Simulation summary

## CN₃TaZr₃ (Pmm2, #25), keeping the HfZr₃CN₃ lattice
MS1 results
calculated energy gap: 0.00 eV

## S₃SeTe₂Zn₆ (C2, #5)
PBEsol results
calculated energy gap: 1.10 eV

## As₂KRbZn₂ (P3̄m1, #164)
PBEsol results
calculated energy gap: 0.35 eV

## Ag₂Cu₂Se₄Ti (I4̄2m, #121), keeping the Ag₂Cu₂TiS₄ lattice
vdW-DF-C09 results
calculated energy gap: 1.40 eV

## Ag₂HISe (P2₁/m, #11)
HSE06 results
calculated energy gap: 1.59 eV

## CdPbS₃Sn (P3m1, #156)
CAM-B3LYP results
remark: doubtful: it relaxed to a cell whose proportions differ from the given one's by over 8%
calculated energy gap: 3.87 eV

## AlBiO₆Sr₂ (I4/m, #87)
WC results
calculated energy gap: 1.04 eV

## Mo₂TaTi (C2/m, #12), keeping the TaWMo₂ lattice
HSE06 results
calculated energy gap: 0.00 eV

## Mg₂Mn₃STe₄ (R3m, #160)
PBEsol results
remark: not the ground state
calculated energy gap: 0.00 eV

## zirconium diselenide (C2/m, #12)
MGGAC results
calculated energy gap: 1.06 eV
experiment: ZrSe2 (P-3m1): band gap = 1.2 eV

## CaRh2GaSi (I4mm), at 10 GPa
r2SCAN results
calculated energy gap: 0.00 eV

## Be₂HgMgSe₄ (I4̄, #82)
SOGGA11-X results
calculated energy gap: 4.35 eV

## IrCuAl6 (P4/mmm)
HSE06 results
calculated energy gap: 0.00 eV

## Au3Al (P4/mmm)
HSE06 results
calculated energy gap: 0.00 eV

## Ca₄ClIN₂ (R3̄m, #166)
DD-RSH-CAM+SOC results
calculated energy gap: 3.79 eV

## VPt (P4/mmm), +2% biaxial strain in the (001) plane, other dimensions held
HSE06 results
calculated energy gap: 0.00 eV